Simulation summary

crystal	space group	case	theory	result
BiInMg	F-43m	P = 3 GPa	HSE03	lowest ω_opt(Γ) (< 0 if imaginary) 104.2 1/cm
BaO6SeW	P3	-	MS0	cell volume per atom 16.1 Å^3/atom